Within r²SCAN+rVV10, the reaction O-MoCl4* + MeOH → O-MoCl3(OMe)* + HCl (co-reactant's ligand exchange; following O-H* + MoCl5 → O-MoCl4* + HCl; the grafted Mo is bonded to one O of the surface) on α-cristobalite SiO2(101) with 4.9 single silanols per nm² (1.63 nm² cell) (remark: this method missed its lab check on barriers; the saddle may be that of another motion) is found to have a forward reaction barrier from the adsorbed state of 0.73 eV, a TS energy vs. separated reactants of -0.49 eV, a barrier for the back reaction of the adsorbed products of 0.05 eV and an E$_a$,overall incl. desorption (largest energy increase from any state to a later one) of 1.31 eV.

Within LAK on r²SCAN geometries, an In atom (with a share of the trapped electrons; neighbours O at 2.06, 2.33, 2.33 and 2.45 Å; nearest metal Zn at 2.68 Å; 4.58 Å from the defect) at interstitial H (charge -1; as a hydroxyl; nearest metals Zn at 2.1 Å, Ga at 2.4 Å, In at 2.5 Å, Zn at 2.6 Å and Zn at 2.7 Å) in InGaZnO$_4$ in the amorphous phase (remark: such values missed their lab check, which had only other elements; a learned potential made the glass; metals trap two of the electrons, and in HSE06 such forms are almost never as stable as charge +1; includes a lasting rearrangement of the glass) is found to have a ¹¹⁵In NMR quadrupolar coupling parameter C_Q of -365 MHz and a quadrupolar asymmetry of 0.42.